First-principles data

| Crystal | Symmetry | Theory | Result |
|---|---|---|---|
| cubic Cr6AlGaN2 | Fm-3m, No. 225 | rVV10+SOC | density of states within about 0.2 eV of the Fermi energy 1.038 states/eV per atom |
| Ag2CuPS4 | I-4 | HSE06 | formation energy from the elements -0.32 eV per atom |